rSCAN predicts that BaSrHf2O6 in Amm2 has a calculated band gap of 4.2 eV.

HSE06@PBE gives SiGe5N8 in R-3m ([11-20]–[1-100] shear strain: +4.5%) a calculated band gap of 3.0 eV.

GGA-PBEsol gives SC16 AlAs a calculated band gap of 0.3 eV. Experimentally, AlAs (F-43m) has a band gap of 2.13 eV (indirect).

HSE06@PBE gives YSb5O12 in R-3m a calculated band gap of 4.5 eV.

r2SCAN+rVV10+SOC predicts that WSnS4 in P3m1 has a calculated band gap of 0.0 eV.

GGA-PBE predicts that 2H-ZnS has a calculated band gap of 2.0 eV. Measurements on it find a band gap of 3.91 eV (2H, 2 K, gap at Gamma).

DFT-LDA gives Au2CoSn in Fm-3m a calculated band gap of 0.0 eV.

vdW-DF-C09 predicts that CaFeCO2 in P4/mmm (on the lattice of SrFeCO2) has a calculated band gap of 0.0 eV.

SCAN gives NaCsGeCl6 in F-43m (+1.6% biaxial strain in the (110) plane) a calculated band gap of 1.9 eV.

GLLB-SC predicts that CdZnS2 in P-4m2 (+2% uniaxial strain along [110], other dimensions held) has a calculated band gap of 2.8 eV.

DFT-LDA gives Ni3Te2 in P21/m (+1% (001) biaxial strain, out-of-plane dimension fixed) a calculated band gap of 0.0 eV.

PBE0@PBE gives cotunnite (PbCl2) in Pnma (+4.5% (001) biaxial strain) a calculated band gap of 5.4 eV. When unstrained PbCl2 (orthorhombic, Pnma) is measured, the band gap is 4.86 eV (5 K, from n=1 and n=2 excitons, assumed hydrogenic, exciton series).

HSE predicts that ZrO2 in Pbcn has a calculated band gap of 6.1 eV. In experiments on ZrO2 (phase not stated), the band gap is 5.6 eV.

revPBE+D3(BJ) gives Ga5P4Sb in Imm2 a calculated band gap of 0.6 eV.

GW (G0W0 from PBE) gives K2SrH2Br2 in P4/mmm a calculated band gap of 5.5 eV.

PBE+D3(BJ) predicts that CdZnAsCl in R3m has a calculated band gap of 0.0 eV.

GGA-PBE gives AgAuSn in I4mm a calculated band gap of 0.0 eV.

GGA-PBEsol gives SnSi5C6 in P31m a calculated band gap of 2.3 eV.

GGA-PBE gives BaSr2Ti3O9 in P-3m1 a calculated band gap of 1.8 eV.

DFT-LDA gives ScBN2 in C2/m a calculated band gap of 0.0 eV.

HSE gives orthorhombic ZnSiN2 in Pna21 (-2% uniaxial strain along [001]) a calculated band gap of 5.0 eV.

optB86b-vdW predicts that Ti3VSi4 in Pmmm (+1.5% biaxial strain in the (010) plane) has a calculated band gap of 0.0 eV.

revPBE gives Na2AgSbO4 in P-6m2 a calculated band gap of 0.0 eV.

LAK gives TiBiFe2O6 in R3 (-2.4% axial strain in the [0001] direction) a calculated band gap of 0.0 eV.

TASK gives SnGe3Te4 in C2/m a calculated band gap of 0.2 eV.

rev-vdW-DF2 predicts that GeVCSn in R3m (at a pressure of 4 GPa) has a calculated band gap of 0.0 eV.

HSE predicts that Pb2Hg3SeTe4 in Imm2 ([001]–[100] shear strain: +2.4%) has a calculated band gap of 0.9 eV.

HSE gives In2NSb in P-4m2 a calculated band gap of 0.0 eV.

PBEsol+U gives CsKMnF4 in I4mm (at the lattice parameters of RbKMnF4) a calculated band gap of 3.1 eV.

GW (G0W0 from PBEsol) gives OsSe2 in Pnnm a calculated band gap of 0.3 eV.

PBE0 predicts that Sr4SeS3 in Pm-3m has a calculated band gap of 4.0 eV.

GGA-PBEsol gives Pb2TiTaO6 in I4/m (at the lattice parameters of Ca2TiTaO6) a calculated band gap of 0.0 eV.